Simulation summary

| Crystal | Space group | System | Theory | Calculated band-gap energy [eV] |
|---|---|---|---|---|
| tetragonal B2SbP | P-4m2 | - | GW (G₀W₀@PBE) | 1.13 |
| monoclinic AuCuO4F2 | C2 | sheet, 1L | PBE+D3 | 1.06 |